DFT results

Sc3CoAg2 (Cmmm)
functional: r2SCAN
Sc–Co nearest-neighbor distance: 2.75 Å
Sc–Ag nearest-neighbor distance: 2.84 Å

K2UNp2Se6 (C2/m)
functional: r²SCAN+rVV10
potassium 3p occupation number per atom: 6.0
potassium 3p band centre (filled states only, valence band top at zero): -14.08 eV
uranium 6d occupation number per atom: 2.3
uranium 5f occupation number per atom: 2.9
uranium 5f band centre (filled states only, valence band top at zero): -0.64 eV
neptunium 6d occupation number per atom: 1.9

Na2HPO3·5H2O (Pmn21)
functional: r²SCAN+rVV10
B0: 33 GPa

Y3MgAl8 (R3m)
functional: r2SCAN
ħω_p: 3.23 eV
RMS Fermi velocity: 3.54 ×10⁵ m/s
ρ·λ: 18.2 ×10⁻¹⁶ Ω m²
minimum plasma energy ħω_p: 2.81 eV
ħω_p (max): 3.42 eV
resistivity × MFP along the best axis: 16.4 ×10⁻¹⁶ Ω m²

CoC4O4·6H2O (P21/c)
functional: r²SCAN+U+rVV10
spontaneous magnetization: 0.15 T

C12H18Co3N4O18 (P-1)
functional: r²SCAN+U+rVV10
effective density of states for holes at T = 300 K: 4.7e+20 cm^-3
E(VB) − E(VB−1) in the spin channel of the valence-band maximum: 0.05 eV
E_VBM − E_VBM(opposite spin): 0.18 eV

Zr2Rh2Ga (Immm)
functional: r2SCAN
optical absorption per unit volume of a small spherical particle in water between 400 and 700 nm: 14 μm²/μm³
optical absorption per unit volume of a small spherical particle in water between 700 and 1350 nm: 5.0 μm²/μm³

LaNi2Ir (R-3m)
functional: r2SCAN
average volume per atom: 18.3 Å^3/atom

BaPbO3 (Imma)
functional: r2SCAN
effective mass of holes in the a direction: 0.44 m_e
c-axis hole effective mass: 0.99 m_e
hole effective mass along the b axis: 6.3 m_e

C7H7BBr2O4 (P-1)
functional: r²SCAN+rVV10
formation energy: -0.53 eV atom⁻¹

Rh6CuIn5 (Cmmm)
functional: r2SCAN
C11: 290 GPa
C12: 99.7 GPa
C13: 139 GPa
C22: 287 GPa
C23: 138 GPa
C33: 248 GPa

Zr3PtGa3 (C2/m)
functional: r2SCAN
density of electronic states at εF: 0.47 per eV per atom

CrCo2Zn2 (I4/mmm)
functional: r2SCAN
principal component of the electric field gradient at the chromium site: 2.19 ×10²¹ V/m²
Cr-site field-gradient asymmetry parameter: 0.00
Cr NQCC (absolute value): 7.95 MHz
highest nuclear quadrupole resonance frequency of chromium: 3.98 MHz
principal component of the electric field gradient at the cobalt site: 2.12 ×10²¹ V/m²
Co-site field-gradient asymmetry parameter: 0.00

Li4Ge9O20 (C2)
functional: r²SCAN shifted to the HSE06 gap
long-wavelength index of refraction: 1.75
ion-clamped dielectric constant: 3.05
n at 589 nm: 1.77
birefringence in the long-wavelength limit: 0.034
birefringence Δn at 589 nm: 0.035
Abbe number: 52

Hf4GeC2As (P-6m2)
functional: r2SCAN
spectral extent of optical hyperbolicity: 0.00 eV
absorptive part ε2 of the interband dielectric function averaged from 800 to 2500 nm: 27

CaAg8 (I4/mmm)
functional: r2SCAN
ε2^inter(0.5 eV): 124
ε2^inter(0.75 eV): 47
ε2^inter(1 eV): 19
ε2^inter(1.25 eV): 9.5
ε2^inter(1.5 eV): 6.7
ε2^inter(2 eV): 5.2

Ir2TiSi (Cmcm)
functional: r2SCAN
C44: 103 GPa
C55: 102 GPa
C66: 91.8 GPa

LaNiZnN (P4/nmm)
functional: r2SCAN
zinc 3d occupation number per atom: 10
centre of gravity of the occupied Zn 3d states with respect to the Fermi energy: -7.29 eV
nitrogen 2p occupation number per atom: 4.0
centre of gravity of the occupied N 2p states with respect to the Fermi energy: -3.17 eV

CaAu2In2 (Pnma)
functional: r2SCAN
average net Bader charge per Ca atom: 1.48 e
average net Bader charge per Au atom: -1.12 e
average net Bader charge per In atom: 0.39 e

C9H6O (P212121)
functional: HSE06
calculated band gap: 3.27 eV

Ca8Pt2Au (Cm)
functional: r2SCAN
average volume per atom: 30.6 Å^3/atom

HfTi2Al5 (I4/mmm)
functional: r2SCAN
ε2^inter(3 eV): 17
ε2^inter(5 eV): 12

Ba6ZrS8 (Fm-3m)
functional: r²SCAN+rVV10
⟨V_Bader⟩(Ba): 28.1 Å3
⟨V_Bader⟩(Zr): 13.1 Å3
⟨V_Bader⟩(S): 36.0 Å3

cesium hydrosulfide (CsSH) (I4/m)
functional: r²SCAN+rVV10 shifted to the HSE06 gap
long-wavelength index of refraction: 1.84
ion-clamped dielectric constant: 3.39
n at 589 nm: 1.88
birefringence in the long-wavelength limit: 0.052
birefringence Δn at 589 nm: 0.058
Abbe number: 28